First-principles data

Au2GaAl2 (Cmc2_1, #36) / DFT (PBEsol) / lowest q = 0 optical phonon frequency ν_opt (minus sign if imaginary): 25.71 cm^-1
Rb2I3BrF2 (I4mm, #107) / PET-MAD-S 1.6 (machine-learned potential) / lowest q = 0 optical phonon frequency ν_opt (minus sign if imaginary): 38.55 cm^-1
Zn2SnSiSb4 (I-4, #82) / PET-OMAD-S (machine-learned potential) / lowest q = 0 optical phonon frequency ν_opt (minus sign if imaginary): 50.24 cm^-1
W3Ru3AgAl (Pmm2, #25) / PET-MAD-S 1.6 (machine-learned potential) / lowest q = 0 optical phonon frequency ν_opt (minus sign if imaginary): 95.84 cm^-1
beta-manganese(II) pyrovanadate, -2.4% biaxial strain in the (001) plane / PBEsol+U / lowest q = 0 optical phonon frequency ν_opt (minus sign if imaginary): 100.3 cm^-1
Cd2Hg2Te3S (P1) / Stillinger-Weber (force field) / lowest q = 0 optical phonon frequency ν_opt (minus sign if imaginary): 62.19 cm^-1
CuIn2SbSe2 (I-4m2, #119) / DFT (PBEsol) / lowest q = 0 optical phonon frequency ν_opt (minus sign if imaginary): 32.69 cm^-1
InSbSe3 (Cmc2_1, #36) / SevenNet-l3i5+D3(BJ) (machine-learned potential) / lowest q = 0 optical phonon frequency ν_opt (minus sign if imaginary): 14.41 cm^-1